TaWSe4 (space group P-6m2) by rev-vdW-DF2 -> near-Fermi-level density of states (DOS, window half-width ≈ 0.4 eV) 0.373 states/eV per atom
YSiGeTaO8 (space group I-4) by vdW-DF-C09 -> electron band mass 1.85 mₑ
TlGeF3 (space group P2_1/m), sheet, 1-layer-thick film by HSE06@PBE -> electron affinity 1.63 eV
MoTi (space group Cmmm), (010) slab, film thickness 9.3 Å by SevenNet-0 (machine-learned potential) -> surface formation energy 2.32 J/m²